Computed values

Pb4SeTe2S (Cmmm)
functional: B1WC
remark: doubtful: it includes the strain energy of another functional's geometry
mixing energy relative to Pb$_4$SeTe$_3$ and Pb$_4$SeS$_3$ in the Cmmm structure: 53.50 meV atom⁻¹